Calculated properties

Compound	Space group	Case	Method	Computed smallest direct gap [eV]
GeSi5N8	I-4	+1.6% biaxial strain in the (001) plane	DFT (LDA)	3.697
2H-SiGe	-	-3.6% [0001] uniaxial strain, lateral dimensions fixed	HSE03	0.553
CdHgZn2Se4	P3m1	+2% biaxial strain in the (0001) plane	DFT-PBE	0.192
Sr2PbMoO6	Fm-3m, No. 225	-	HSE06@PBE	1.590
Sr3Zr2O7	I4/mmm, No. 139	-	WC	3.351
tin disulfide (SnS2)	-	sheet, +2% uniaxial strain along the shortest lattice vector	DFT-PBE	1.786
Ge4Te3S	-	sheet, +0.8% biaxial strain in its plane	PBE0@PBE	2.089
InAgHf2O6	I-42m, No. 121	-	DFT-r2SCAN	1.678